Computed values

Within HSE06 on r²SCAN geometries, an O atom (bonded to 3 In and 1 Ga; 3.61 Å from the defect) at an O vacancy holding one H (charge -1; as H on metal; the missing O was bonded to 4 In; nearest metals In at 1.9 Å, In at 2.0 Å, In at 2.5 Å, In at 2.7 Å and Ga at 3.6 Å) in low-density amorphous InGaZnO4 (5.53 g/cm³) (remark: such values missed their lab check; a learned potential made the glass; metals trap two of the electrons, and in HSE06 such forms are almost never as stable as charge +1; includes a lasting rearrangement of the glass) is found to have a quadrupole coupling C_Q of ¹⁷O of 3.06 MHz.